Simulation summary

At the LAK on r2SCAN geometries level, a Ga atom (bonded to 4 O; 3.47 Å from the defect) at interstitial H (charge -1; as a hydroxyl; nearest metals Ga at 2.5 Å, Ga at 2.8 Å, Ga at 2.8 Å, Ga at 2.8 Å and Zn at 3.2 Å) in amorphous Ga-Zn oxide (Ga:Zn = 5:1) (remark: such values missed their lab check; a learned potential made the glass; metals trap two of the electrons) shows a ⁷¹Ga quadrupolar coupling constant C_Q of 24.5 MHz.
According to HSE06 on r2SCAN geometries, a Ga atom (bonded to 5 O; 3.81 Å from the defect) at an O vacancy holding one H (charge -1; as H on metal; the missing O was bonded to 2 In, 1 Ga and 1 Zn; nearest metals Zn at 1.8 Å, Ga at 2.0 Å, In at 2.2 Å, In at 2.6 Å and In at 3.3 Å) in amorphous In-Ga-Zn oxide (In:Ga:Zn = 3:2:1) (remark: such values missed their lab check; a learned potential made the glass; it may ionize in a larger cell; metals trap two of the electrons, and in HSE06 such forms are almost never as stable as charge +1; includes a lasting rearrangement of the glass) has a ⁷¹Ga quadrupolar coupling constant C_Q of -18.7 MHz.
At the DFT (r2SCAN) level, a Ga atom (bonded to 4 O; 3.70 Å from the defect) at an O vacancy (charge 0; the missing O was bonded to 2 Ga and 1 Zn; nearest metals Ga at 1.4 Å, Zn at 1.7 Å, Ga at 1.8 Å, Zn at 3.3 Å and Ga at 3.5 Å) in amorphous gallium zinc oxide with an atomic Ga:Zn ratio of 2:1 (remark: such values missed their lab check; a learned potential made the glass) shows a ⁷¹Ga quadrupolar coupling constant C_Q of 7.8 MHz and a quadrupolar asymmetry of 0.80.
According to DFT (r2SCAN), a Ga atom (bonded to 4 O at 1.81 to 1.89 Å) (the higher in coupling of 2 such) in amorphous indium gallium oxide with an atomic In:Ga ratio of 1:5 (pristine structure from quench run 4) (remark: such values missed their lab check; a learned potential made the glass) has a ⁷¹Ga quadrupolar coupling constant C_Q of 18.4 MHz and a quadrupolar asymmetry of 0.82.
According to LAK on r2SCAN geometries, a Ga atom (bonded to 4 O; 4.00 Å from the defect) at an O vacancy holding two H (charge 0; as two H on metals; the missing O was bonded to 3 Ga; nearest metals Ga at 1.8 Å, Ga at 1.9 Å, Ga at 2.0 Å, Ga at 2.8 Å and Ga at 3.2 Å) in amorphous Ga2O3 (remark: such values missed their lab check; a learned potential made the glass) has a ⁷¹Ga quadrupolar coupling constant C_Q of 13.7 MHz.
According to DFT (r2SCAN), a Ga atom (bonded to 5 O at 1.89 to 1.99 Å) in amorphous indium gallium oxide with an atomic In:Ga ratio of 1:2 (pristine structure from quench run 5) (remark: such values missed their lab check; a learned potential made the glass) has a ⁷¹Ga quadrupolar coupling constant C_Q of -11.2 MHz and a quadrupolar asymmetry of 0.74.
According to HSE06 on r2SCAN geometries, a Ga atom (bonded to 5 O; 3.86 Å from the defect) at an O vacancy (charge 0; the missing O was bonded to 1 In and 2 Ga; nearest metals Ga at 1.6 Å, Ga at 1.8 Å, In at 2.5 Å, Ga at 3.0 Å and Zn at 3.2 Å) in amorphous In-Ga-Zn oxide (In:Ga:Zn = 1:3:2) (remark: such values missed their lab check; a learned potential made the glass) has a ⁷¹Ga quadrupolar coupling constant C_Q of 23.5 MHz.
At the LAK on r2SCAN geometries level, a Ga atom (with a share of the trapped electrons; neighbours O at 1.90, 1.90, 2.02 and 2.18 Å; nearest metal In at 2.65 Å; 1.71 Å from the defect) at an O vacancy with one H 3.3 Å away (charge -1; as H on metal; the missing O was bonded to 1 In and 2 Ga; the metals nearest to the vacant site are In at 1.5 Å, Ga at 1.7 Å, Ga at 2.7 Å, Ga at 3.5 Å and In at 3.7 Å) in amorphous indium gallium oxide with an atomic In:Ga ratio of 1:1 (remark: such values missed their lab check; a learned potential made the glass; metals trap two of the electrons, and in HSE06 such forms are almost never as stable as charge +1) shows a ⁷¹Ga quadrupolar coupling constant C_Q of 12.5 MHz and a quadrupolar asymmetry of 0.52.
At the DFT (r2SCAN) level, a Ga atom (bonded to 4 O; 3.43 Å from the defect) at an O vacancy with one H 2.0 Å away (charge -1; as H on metal; the missing O was bonded to 1 In and 2 Ga; the metals nearest to the vacant site are In at 1.5 Å, Ga at 2.0 Å, Ga at 2.6 Å, Zn at 3.3 Å and Ga at 3.4 Å) in amorphous indium gallium zinc oxide with an atomic ratio of In:Ga:Zn = 2:3:1 (remark: such values missed their lab check; a learned potential made the glass; it may ionize in a larger cell; metals trap two of the electrons, and in HSE06 such forms are almost never as stable as charge +1) shows a ⁷¹Ga quadrupolar coupling constant C_Q of 9.5 MHz and a quadrupolar asymmetry of 0.86.
At the DFT (r2SCAN) level, a Ga atom (bonded to 5 O at 1.85 to 2.00 Å) in amorphous indium gallium zinc oxide with an atomic ratio of In:Ga:Zn = 1:4:1 (pristine structure from quench run 4) (remark: such values missed their lab check; a learned potential made the glass) shows a ⁷¹Ga quadrupolar coupling constant C_Q of -7.7 MHz and a quadrupolar asymmetry of 0.82.